Cd2SeSO8 (Pm)
functional: LDA
remark: doubtful: it includes the strain energy of another functional's geometry
excess enthalpy over a mechanical mixture of Pmn21 CdSO4 and Pmn21 CdSeO4: 2.274 meV per atom